First-principles data

revPBE run on hexagonal gallium phosphide, (10-10) face, 13.3 Å thick film (remark: doubtful: it includes the strain energy of another functional's geometry) finished: specific surface energy = 0.55 J m⁻² [expt.: GaP (zinc-blende, F-43m): surface energy = 1.9 J/m² ((110) face)]